Task: estimate the r2SCAN+rVV10 with HSE06 band edges result for rhombohedral RbNdS₂(101̄4)/cubic AlSb(110) (remark: 4f levels left out).
Answer: band offset VBM(film) − VBM(substrate) -1.64 eV and band offset CBM(film) − CBM(substrate) -0.12 eV

Task: estimate the r2SCAN+rVV10 with HSE06 band edges result for C(110) (diamond type) with an Ag(111) overlayer.
Answer: φ_Bn 3.93 eV

Q: What does r2SCAN+rVV10 give for a hexagonal Ti(0001)/monoclinic Al₂O₃(100) junction (remark: this method failed a lab check: work of separation)?
A: The work of separation per unit area is 1.28 J/m².

Task: estimate the r2SCAN+rVV10 result for a rhombohedral CaCN₂(011̄2)/trigonal BaMg₂P₂(0001) junction.
Answer: work of separation per unit area 0.89 J/m², shortest interatomic distance across the interface 2.13 angstrom and interface dipole potential step ΔV -1.01 eV

Task: estimate the HSE06 with spin–orbit coupling result for In0.0625Al0.9375As/In0.375Al0.625As0.4375P0.5625 on GaAs(001).
Answer: band offset CBM(second layer) − CBM(first layer) 0.031 eV, band offset VBM(first layer) − VBM(second layer) 0.045 eV, calculated E_g(first layer) 1.923 eV and calculated E_g(second layer) 1.999 eV

Task: estimate the r²SCAN result for Te in place of Si at the interface of CoSi2(001) on Si(001), sevenfold (1.69×10¹⁴ per cm²) (remark: a lone dopant may differ; an idealized interface; this method failed its lab check).
Answer: Schottky barrier height for electrons, φ_Bn 0.40 eV and p-type SBH 0.37 eV

Q: What does r2SCAN+rVV10 give for Pd(111) on Li3PO4(010) (lithiophosphate structure)?
A: The interfacial distance is 2.43 angstrom.

Task: estimate the r2SCAN+rVV10 result for a hexagonal ThNi₂(101̄1)/tetragonal Sr₂ZnN₂(110) junction (remark: this method failed a lab check: work of separation).
Answer: work of separation per unit area 1.71 J/m²

Task: estimate the r2SCAN+rVV10 with HSE06 band edges result for cubic CdS(110)/rhombohedral CaSnO₃(011̄2).
Answer: band offset VBM(film) − VBM(substrate) 1.21 eV and band offset CBM(film) − CBM(substrate) -1.48 eV

Q: What does r2SCAN+rVV10 give for a cubic Mo(111)/trigonal CaMg₂Sb₂(0001) junction?
A: The shortest interatomic distance across the interface is 2.71 angstrom and the interface dipole potential step ΔV is 1.10 eV.

Task: estimate the r2SCAN+rVV10 result for a monoclinic ScNbO₄(010)/hexagonal BaNiO₃(112̄0) junction.
Answer: work of separation per unit area 1.39 J/m², shortest interatomic distance across the interface 2.17 angstrom and interface dipole potential step ΔV 1.12 eV

Task: estimate the r2SCAN+rVV10 result for a monoclinic ZnAs₂(100)/cubic ZnSe(100) junction.
Answer: work of separation per unit area 0.55 J/m², shortest interatomic distance across the interface 2.41 angstrom and interface dipole potential step ΔV -0.67 eV

Q: What does r2SCAN+rVV10 give for Cmc21 WP2(010) on P-3m1 SrZn2As2(10-11) (remark: this method failed a lab check: work of separation)?
A: The work of separation per unit area is 0.70 J/m².

Q: What does r2SCAN+rVV10 give for a rhombohedral Pt₂Te₃(0001)/orthorhombic GeS(001) junction?
A: The shortest interatomic distance across the interface is 3.14 angstrom and the interface dipole potential step ΔV is 0.12 eV.

Q: What does r2SCAN+rVV10 give for orthorhombic perovskite-type LaScO₃(010) with a Ca(111) overlayer?
A: The interfacial distance is 0.95 angstrom.

Q: What does r2SCAN with hybrid band edges give for amorphous Hf2La2O7 on 4H-SiC (remark: a learned potential made the glass; this method failed a lab check: barrier for electrons)?
A: The electron tunneling barrier is 0.593 eV.

Q: What does r2SCAN with hybrid band edges give for amorphous Si0.9La0.1O1.42N0.35 on 4H-SiC (remark: a learned potential made the glass; this method failed a lab check: barrier for electrons)?
A: The electron tunneling barrier is 2.343 eV.

When the interface of Ga2O3 with HfO2 is measured, the conduction band offset is 1.3 eV (HfO2's edge is the higher, ALD film on (-201) Ga2O3, Fowler-Nordheim tunnelling). When the interface of HfO2 with Ga2O3 is measured, the valence band offset is 0.5 eV (HfO2's edge is the higher, single crystal, HfO2 by ALD, XPS Kraut method).
Q: What does r2SCAN+rVV10 with HSE06 band edges give for rhombohedral Ga₂O₃(0001)/tetragonal HfO₂(001)?
A: The band offset VBM(film) − VBM(substrate) is 0.96 eV and the band offset CBM(film) − CBM(substrate) is -0.71 eV.

Q: What does HSE06 with spin–orbit coupling give for AlAs0.8125P0.1875/In0.375Ga0.625P on In0.625Ga0.375P(110)?
A: The band offset CBM(second layer) − CBM(first layer) is -0.030 eV, the band offset VBM(first layer) − VBM(second layer) is -0.198 eV, the calculated E_g(first layer) is 1.933 eV and the calculated E_g(second layer) is 1.705 eV.

Task: estimate the r2SCAN+rVV10 with HSE06 band edges result for P63/mmc Tc(0001) on Pmn21 AgCu2PS4(010) (remark: this method failed a lab check: a barrier's change between two metals on one substrate).
Answer: φ_Bn 1.45 eV and φ_Bp 1.04 eV

Q: What does r2SCAN+rVV10 with HSE06 band edges give for tetragonal Ta₂B(001) on top of tetragonal AgLaOS(001) (remark: this method failed a lab check: a barrier's change between two metals on one substrate)?
A: The φ_Bn is 0.88 eV and the φ_Bp is 1.51 eV.

Q: What does r2SCAN+rVV10 give for a tetragonal WSi₂(001)/tetragonal HgCdTe₂(001) [zincblende (100)] junction?
A: The shortest interatomic distance across the interface is 2.50 angstrom and the interface dipole potential step ΔV is 0.31 eV.

Task: estimate the r2SCAN+rVV10 with HSE06 band edges result for tetragonal NbP(001) on top of cubic Cu₃NbS₄(100) (remark: this method failed a lab check: a barrier's change between two metals on one substrate).
Answer: φ_Bn 1.10 eV and φ_Bp 1.48 eV

Task: estimate the r2SCAN+rVV10 result for F-43m AlSb(110) on P63/mmc BN(0001).
Answer: work of separation per unit area 0.21 J/m², shortest interatomic distance across the interface 3.65 angstrom and interface dipole potential step ΔV 0.20 eV

Q: What does r²SCAN give for the TaRh₃/SiGe(110) metal-semiconductor junction?
A: The specific interfacial energy is -0.39 J/m².

Task: estimate the r2SCAN+rVV10 with HSE06 band edges result for tetragonal Zr₅Te₄(100) on top of orthorhombic GeSe(001) (remark: this method failed a lab check: a barrier's change between two metals on one substrate).
Answer: φ_Bn 0.53 eV and φ_Bp 0.80 eV

Q: What does r2SCAN+rVV10 give for Os(0001) on SiO2(001) (α-cristobalite structure)?
A: The interfacial distance is 1.92 angstrom.

Q: What does dielectric-dependent PBE0 give for Ta₀.₈La₀.₂O₂.₃ deposited on InAs (remark: a learned potential made the glass; this method failed its lab check)?
A: The calculated energy gap of the insulator is 5.690 eV.

Q: What does r2SCAN with HSE06 band edges give for the CaAu₅/BeTe(001) metal-semiconductor junction (remark: this method failed its lab check)?
A: The φ_Bn is 1.66 eV and the φ_Bp is 0.75 eV.

Task: estimate the HSE06 with spin–orbit coupling result for Hg0.0625Zn0.75Cd0.1875Se/Zn0.8125Cd0.1875S0.5625Se0.4375 on GaAs(001).
Answer: band offset CBM(second layer) − CBM(first layer) 0.247 eV, band offset VBM(first layer) − VBM(second layer) 0.387 eV, calculated E_g(first layer) 1.826 eV and calculated E_g(second layer) 2.460 eV

Task: estimate the r²SCAN result for Li dissolved in Pd at 800 K.
Answer: segregation free energy at grain boundaries (ΔF_seg) -0.014 eV, E_seg at the most stable site -0.168 eV and solute misfit volume -2.606 Å^3

Q: What does r²SCAN give for Hf₀.₈Sr₀.₂O₁.₈ deposited on GaN (remark: a learned potential made the glass)?
A: The mass density of the insulator is 7.828 g cm⁻³ and the electronic contribution to the insulator's dielectric constant is 3.767.